First-principles data

According to HSE06 on r2SCAN geometries, an O atom (bonded to 1 In, 1 Ga and 2 Zn at 1.96 to 2.28 Å) in amorphous multicomponent oxide with In, Ga and Zn cations in a mole ratio of 1:3:2 (defect-free, quenched sample 1) (remark: such values missed their lab check; a learned potential made the glass; the sign means little, as η is near 1) has a nuclear quadrupole coupling constant C_Q of ¹⁷O of 2.28 MHz. According to LAK on r2SCAN geometries, an O atom (bonded to 2 In and 2 Zn; 2.89 Å from the defect) at interstitial H (charge -1; as H on metal; nearest metals Zn at 1.8 Å, In at 1.9 Å, Zn at 2.7 Å, Ga at 2.7 Å and In at 2.8 Å) in amorphous InGaZnO4 of low density (5.24 g/cm³) (remark: such values missed their lab check; a learned potential made the glass; usually not the lowest form at this charge; includes a lasting rearrangement of the glass) has a nuclear quadrupole coupling constant C_Q of ¹⁷O of 2.08 MHz. At the DFT-r2SCAN level, an O atom (bonded to 3 In and 1 Ga; to 2 In, 1 Ga and 1 Zn without the defect; 3.64 Å from the defect) at an O vacancy (charge 0; the missing O was bonded to 2 In and 1 Ga; nearest metals In at 1.7 Å, In at 1.8 Å, Ga at 2.2 Å, In at 3.6 Å and Zn at 3.8 Å) in amorphous multicomponent oxide with In, Ga and Zn cations in a mole ratio of 10:1:1 (remark: such values missed their lab check; a learned potential made the glass; it may ionize in a larger cell) shows a nuclear quadrupole coupling constant C_Q of ¹⁷O of 1.76 MHz and an EFG asymmetry parameter η of 0.67. At the LAK on r2SCAN geometries level, an O atom (bonded to 3 Ga; 3.02 Å from the defect) at interstitial H (charge -1; as H on metal; nearest metals Zn at 1.7 Å, Ga at 1.7 Å, Zn at 3.1 Å, Ga at 3.2 Å and Zn at 3.2 Å) in amorphous gallium-zinc oxide (5:1 Ga:Zn) (remark: such values missed their lab check; a learned potential made the glass; usually not the lowest form at this charge; includes a lasting rearrangement of the glass) shows a nuclear quadrupole coupling constant C_Q of ¹⁷O of 6.01 MHz.